Crystal & Space group & Functional & Energy of formation [eV per atom] & experimental value \\
\hline
anhydrous beryllium sulfate & F-43m & r²SCAN+rVV10 & -1.94 & BeSO4 (I-4): formation enthalpy -1197 kJ/mol (298 K) \\